Calculated properties

Formula, Symmetry, Case, Method, Remark, Formation energy [eV per atom]
Ni₂AlSb, Pmm2, -, GGA-PBE, -, -0.21
RuCo₄, C2/m, -, GGA-PBEsol, -, 0.12
Na2Ba6BiSbO12, R-3, -, MACE-MPA-0 (machine-learned potential), -, -2.31
LaYNb₂O₈, C2, -, vdW-DF-cx, doubtful: it includes the strain energy of another functional's geometry, -3.36
WMoN₂, P3m1, -, DFT-LDA, -, -0.74
Cu₂CdSnO₄, C2/m, -, MACE-MPA-0 (machine-learned potential), -, -1.18
YCo2Ni2B, C222, -, TPSS, doubtful: it includes the strain energy of another functional's geometry, -0.36
NbWS₄, Cm, "sheet, 1L nanosheet", PBE+D3(BJ), -, -0.96
Pd3IrCo6, Pm, -, GGA-PBEsol, -, 0.11
Td-WSe₂, Pmn2₁, "sheet, 1L nanosheet", PBE+D3(BJ), -, -0.35
Na₃Cu₂F₅, I4/mmm, -, PET-MAD-S 1.6 (machine-learned potential), -, -2.18
MgCdZn2O4, Pm, -, r²SCAN+D3(BJ), doubtful: it includes the strain energy of another functional's geometry, -1.80